First-principles data

Calculations on a neutral Pd vacancy (next to 2 Mn and 10 Pd) in MnPd8 (I4/mmm) (27-atom cell) with r²SCAN yield a density of states within about 0.4 eV of the Fermi level of 1.026 states/eV per atom, a spin polarisation near the Fermi level of -0.61 %, a net spin moment of the cell of 17.76 μB and a largest spin moment on one atom of 4.145 μB.
Calculations on a Li-for-Zn substitution in orthorhombic Y2ZnAl (Amm2) (1 in every 6 substituted) with optPBE-vdW yield a density of states within about 0.4 eV of the Fermi level of 1.060 states/eV per atom.
With HISS, we obtain for Ti substituting for V in NbV2Ga2 (P4/mbm) (1 in 12) a density of states within about 0.4 eV of the Fermi level of 0.393 states/eV per atom.
Calculations on a neutral Sn-on-Ag antisite in tetragonal MgAg2Sn (P4/mmm) (32-atom supercell) with PBEsol yield a density of states within about 0.4 eV of the Fermi level of 0.315 states/eV per atom.